First-principles data

[hybrid DFT (HSE06)] SrYCuS₃(010) surface (P2₁/m), 3.9-Å-thick slab: calculated direct band gap = 3.043 eV
[TASK] Sr₅Ga₂Al₃Sn (P6̄m2): electronic DOS in a window of about ±0.4 eV centered on the Fermi energy = 0.261 states/eV per atom
[hybrid DFT (HSE06)] FeAu₄, (101) thin film, ~8 Å slab cut parallel to {551} of the cubic parent structure, with Ag occupying the outermost Au sites: calculated energy gap = 0.00 eV
[LAK] V₂Pd (Fd3̄m), neutral H interstitial defect, V-rich limit, 24-atom supercell (remark: doubtful: it includes the strain energy of another functional's geometry): ΔEf = 0.41 eV
[hybrid DFT (HSE06)] A15 Nb3Ge (Pm-3n), Sn substituting for Ge, 1 in 8: electronic DOS in a window of about ±0.4 eV centered on the Fermi energy = 0.869 states/eV per atom
[DFT (r2SCAN)] Si₂Se, neutral Se-on-Si antisite defect (next to 2 Se and 2 Si) in a sheet, Se-rich limit, 24-atom supercell: ΔEf = 1.76 eV
[DFT (r2SCAN)] Pt4AgCu5, (101) film, about 8 Å thick ({501} on the underlying tetragonal axes): vacuum work function = 4.87 eV
[HSEsol] Sr₃LaFe₄O₁₂ (Im3̄m), neutral vacancy on the O sublattice, supercell of 40 atoms: maximum site-projected spin moment = 3.918 Bohr magnetons
[DFT (r2SCAN)] HfN (P6₃/mmc): electronic DOS in a window of about ±0.4 eV centered on the Fermi energy = 0.235 states/eV per atom
[hybrid DFT (HSE06)] B2 TiRu (Pm-3m), La substituting for Ti, 12.5% La: electronic DOS in a window of about ±0.4 eV centered on the Fermi energy = 0.245 states/eV per atom
[DFT (PBEsol)] Ce2Ni2Sn (Immm), (010) surface, 8.6 Å film: electronic DOS in a window of about ±0.2 eV centered on the Fermi energy = 2.096 states/eV per atom, near-EF spin polarization = 38.41 %, maximum site-projected spin moment = 0.548 Bohr magnetons
[hybrid DFT (HSE06)] Cd₅Hg₃Se₂Te₆ (Pmm2), Br at the Te position (site 2 of 4), 1/12 substitution: calculated widest gap in the density of states around EF = 0.680 eV, calculated HOMO-LUMO energy gap ΔEHL = 0.000 eV
[hybrid DFT (HSE06)] FeCo₃Ni₁₂ (Amm2): maximum site-projected spin moment = 3.421 Bohr magnetons
[HISS] Mo₃S₂Se₄, free-standing 2D crystal (remark: doubtful): EA = 3.75 eV
[hybrid DFT (HSE06)] Pb3Hf2SnO9 (P3m1), Au substituting for Pb (site 3 of 3), 1 in 9: calculated HOMO-LUMO energy gap ΔEHL = 2.102 eV, total spin moment per cell = 1 Bohr magnetons, maximum site-projected spin moment = 0.417 Bohr magnetons
[DFT (r2SCAN)] Ag₄TiSiTe₆ (Cm) (remark: doubtful: the gap is so narrow that the bands may be inverted): electron effective mass m* = 0.91 m_e